Calculated properties

ordered Hf$_{0.75}$Ti$_{0.25}$Ru [Pmmm, orthorhombic] / r²SCAN / density of states at the Fermi energy including spin-orbit interaction: 0.20 per eV per atom / E$_{coh}$ with spin-orbit coupling: 6.73 eV per atom
Po$_{2}$Se$_{3}$ [C2/m, monoclinic] / r2SCAN+rVV10 / density of states at the Fermi energy including spin-orbit interaction: 0.31 per eV per atom
Hf$_{3}$Ni$_{2}$PtZn$_{3}$ [P-62m, hexagonal] / r²SCAN / density of states at the Fermi energy including spin-orbit interaction: 0.55 per eV per atom / E$_{coh}$ with spin-orbit coupling: 4.65 eV per atom
CuAu$_{2}$GeSe$_{4}$ [I-4, tetragonal] / r²SCAN / density of states at the Fermi energy including spin-orbit interaction: 0.61 per eV per atom
SrCaCuTe$_{3}$ [Cmcm, orthorhombic] / r2SCAN+rVV10 / density of states at the Fermi energy including spin-orbit interaction: 0.51 per eV per atom
Bi$_{2}$ZrF$_{11}$ [Ibam, orthorhombic] / r²SCAN / density of states at the Fermi energy including spin-orbit interaction: 0.22 per eV per atom
Sr$_{2}$NiAuIn$_{4}$ [Amm2, orthorhombic] / r²SCAN / density of states at the Fermi energy including spin-orbit interaction: 0.43 per eV per atom
Ba2CeCu2Te5 [#12] / r2SCAN+rVV10 / density of states at the Fermi energy including spin-orbit interaction: 0.70 per eV per atom
TaVNi [Imma] / r²SCAN / density of states at the Fermi energy including spin-orbit interaction: 1.14 per eV per atom / E$_{coh}$ with spin-orbit coupling: 5.75 eV per atom
Ca$_{2}$Au$_{4}$Al$_{3}$Sn [P-4m2, tetragonal] / r²SCAN / density of states at the Fermi energy including spin-orbit interaction: 0.37 per eV per atom
Sr$_{2}$Au$_{6}$InGa [C2/m, monoclinic] / r²SCAN / density of states at the Fermi energy including spin-orbit interaction: 0.38 per eV per atom
Pd$_{8}$AuP$_{2}$ [C2/m, monoclinic] / r²SCAN / density of states at the Fermi energy including spin-orbit interaction: 0.44 per eV per atom
Ca$_{3}$Pd$_{2}$Au$_{2}$Ge$_{4}$ [Immm, orthorhombic] / r²SCAN / density of states at the Fermi energy including spin-orbit interaction: 0.47 per eV per atom
Zr$_{6}$MnAu$_{2}$ [P-62m, hexagonal] / r²SCAN / density of states at the Fermi energy including spin-orbit interaction: 0.96 per eV per atom
La$_{4}$RuIr$_{2}$ [C2/m, monoclinic] / r²SCAN / density of states at the Fermi energy including spin-orbit interaction: 0.51 per eV per atom / E$_{coh}$ with spin-orbit coupling: 5.46 eV per atom
ordered TiSb$_{0.5}$P$_{0.5}$ [R3m, rhombohedral] / r²SCAN / density of states at the Fermi energy including spin-orbit interaction: 0.18 per eV per atom
Ca$_{2}$MgAu$_{2}$In$_{3}$ [Cm, monoclinic] / r²SCAN / density of states at the Fermi energy including spin-orbit interaction: 0.35 per eV per atom
Mg$_{2}$CoIrP$_{2}$ [Ibam, orthorhombic] / r²SCAN / density of states at the Fermi energy including spin-orbit interaction: 0.34 per eV per atom / E$_{coh}$ with spin-orbit coupling: 4.09 eV per atom
W4Mo [I4/m] / r²SCAN / density of states at the Fermi energy including spin-orbit interaction: 0.39 per eV per atom
DyAgSn [P6$_{3}$mc, hexagonal] / r²SCAN / density of states at the Fermi energy including spin-orbit interaction: 0.12 per eV per atom
Y$_{6}$PtP$_{2}$Se$_{3}$ [C2/m, monoclinic] / r²SCAN / density of states at the Fermi energy including spin-orbit interaction: 0.51 per eV per atom
Sr$_{2}$Ir$_{2}$Al [Immm, orthorhombic] / r²SCAN / density of states at the Fermi energy including spin-orbit interaction: 0.47 per eV per atom
In$_{2}$Ga$_{3}$Sn [C2/c, monoclinic] / r²SCAN / density of states at the Fermi energy including spin-orbit interaction: 0.40 per eV per atom
Pd$_{4}$Pt$_{15}$Ag [P4/mmm, tetragonal] / r²SCAN / density of states at the Fermi energy including spin-orbit interaction: 1.50 per eV per atom